First-principles data

[r2SCAN+rVV10] YZr2Po3Te3 in P-31m: net magnetization = 0.0 μ_B/atom
[r2SCAN] ditungsten trinitride in R-3m: net magnetization = 0.0 μ_B/atom